Relaxed structures from a DFT study of one Re atom on free-standing monolayer 1H-MoSe2 with one Se vacancy in the upper face

They can include metastable forms and reference structures, such as a clean host or a free molecule. Learned potentials proposed many of the starting structures, and made any amorphous part.

A slab (Mo27ReSe53, net moment 5 μB), relaxed in r2SCAN+rVV10:
81
Lattice="14.8664 8.5831 0 -14.8664 8.5831 0 0 0 17" pbc="T T F"
Re -1.692 0.975 5.906
Se -1.673 2.982 7.605
Se 11.476 8.543 7.637
Se 0.047 17.115 7.562
Se -4.996 2.885 7.722
Se 1.682 2.866 7.677
Se -9.913 5.727 7.749
Se -3.334 5.763 7.745
Se 0.009 5.768 7.73
Se -11.563 8.61 7.703
Se 8.222 8.585 7.749
Se -0.005 11.431 7.749
Se -4.988 14.279 7.74
Se -1.669 14.259 7.664
Se 1.671 14.262 7.663
Se 4.957 2.869 7.765
Se -6.627 5.741 7.766
Se 3.308 5.732 7.763
Se 6.595 5.724 7.777
Se -8.274 8.594 7.772
Se -4.979 8.597 7.781
Se -1.666 8.595 7.765
Se 1.653 8.596 7.767
Se 4.945 8.584 7.78
Se -6.627 11.44 7.78
Se -3.324 11.431 7.76
Se 3.303 11.436 7.76
Se 6.588 11.449 7.765
Mo -1.608 0.995 9.177
Mo 0.022 15.265 9.243
Mo 1.561 0.932 9.284
Mo 0.012 3.806 9.329
Mo -3.287 15.246 9.34
Mo -6.619 3.825 9.41
Mo -3.317 3.817 9.361
Mo 3.285 3.805 9.4
Mo 6.595 3.818 9.437
Mo -8.282 6.686 9.424
Mo -4.972 6.683 9.427
Mo -1.66 6.673 9.404
Mo 1.649 6.682 9.415
Mo 4.947 6.677 9.437
Mo 8.262 6.683 9.415
Mo -9.947 9.544 9.412
Mo -6.631 9.541 9.442
Mo -3.316 9.541 9.432
Mo -0.006 9.539 9.421
Mo 3.296 9.545 9.434
Mo 6.601 9.543 9.428
Mo 9.909 9.557 9.363
Mo -4.965 12.398 9.421
Mo -1.655 12.405 9.387
Mo 1.643 12.412 9.393
Mo 4.939 12.408 9.418
Mo 3.262 15.279 9.36
Se -1.603 2.775 10.949
Se 11.697 8.614 10.923
Se 1.576 2.774 11.001
Se -4.938 2.856 11.04
Se -0.006 5.681 11.036
Se 9.949 5.749 11.048
Se -11.708 8.591 11.01
Se -1.592 14.391 10.984
Se 1.587 14.393 11.009
Se 4.92 2.858 11.078
Se -6.627 5.724 11.081
Se -3.303 5.693 11.056
Se 3.281 5.702 11.078
Se 6.613 5.733 11.088
Se -8.308 8.588 11.088
Se -4.968 8.585 11.094
Se -1.657 8.574 11.076
Se 1.64 8.583 11.085
Se 4.952 8.59 11.093
Se 8.295 8.601 11.062
Se -6.615 11.454 11.094
Se -3.295 11.468 11.074
Se -0.009 11.469 11.059
Se 3.279 11.473 11.077
Se 6.598 11.46 11.077
Se 4.899 14.335 11.053

A slab (Mo27ReSe53, net moment 3 μB), relaxed in r2SCAN+rVV10:
81
Lattice="14.8664 8.5831 0 -14.8664 8.5831 0 0 0 17" pbc="T T F"
Se -1.66 3.197 6.634
Se 1.941 14.126 6.633
Se -14.845 8.593 6.825
Se -4.965 2.884 6.883
Se 1.64 2.881 6.853
Se -9.804 5.682 6.87
Se -6.586 5.735 6.896
Se 3.298 5.707 6.916
Se 0.021 5.831 6.87
Se -3.337 5.851 6.865
Se 4.984 8.531 6.92
Se 8.256 8.548 6.928
Se -11.549 8.559 6.853
Se -8.272 8.582 6.916
Se -4.985 8.63 6.921
Se -1.667 8.638 6.899
Se 1.676 8.591 6.896
Se 11.521 8.577 6.91
Se 3.401 11.347 6.865
Se -9.942 11.423 6.935
Se 0.017 11.42 6.883
Se 6.649 11.4 6.899
Se -3.333 11.454 6.928
Se -5.104 14.217 6.862
Se -1.675 14.268 6.91
Se 6.565 5.687 6.951
Se -6.656 11.421 6.951
Mo -1.759 1.489 8.364
Mo -13.242 9.519 8.449
Mo 0.412 14.895 8.364
Mo -3.315 3.936 8.494
Mo -0.038 3.897 8.478
Mo -1.659 6.734 8.539
Mo 1.754 12.323 8.494
Mo 5.005 12.358 8.54
Mo 3.358 15.181 8.478
Mo -6.591 3.823 8.551
Mo 3.25 3.797 8.567
Mo 4.93 6.646 8.597
Mo 8.224 6.635 8.61
Mo -8.226 6.667 8.559
Mo -4.968 6.725 8.564
Mo 1.663 6.705 8.559
Mo -9.951 9.495 8.567
Mo -6.644 9.526 8.597
Mo 0.017 9.543 8.551
Mo 3.343 9.498 8.564
Mo 6.623 9.504 8.582
Mo -3.322 9.563 8.582
Mo 9.894 9.557 8.553
Mo -8.305 12.369 8.608
Mo -5.006 12.384 8.61
Mo -1.64 12.369 8.552
Mo -3.617 15.075 8.608
Re -1.484 16.307 8.588
Se 1.536 2.782 10.155
Se -4.923 2.902 10.187
Se -1.653 3.031 10.223
Se -6.592 5.723 10.224
Se 3.259 5.691 10.239
Se -3.309 5.789 10.203
Se -0.002 5.763 10.184
Se -11.687 8.518 10.154
Se -8.306 8.556 10.24
Se -4.97 8.603 10.247
Se -1.644 8.611 10.218
Se 1.662 8.592 10.224
Se 4.968 8.557 10.247
Se 8.285 8.585 10.241
Se 11.67 8.662 10.185
Se -9.987 11.398 10.236
Se 0.054 11.448 10.186
Se 3.361 11.402 10.202
Se 6.638 11.433 10.218
Se -3.287 11.462 10.241
Se 1.8 14.216 10.223
Se 4.992 14.279 10.184
Se -1.527 14.355 10.185
Se 6.552 5.694 10.267
Se -6.657 11.407 10.267
Se -5.089 14.225 10.367
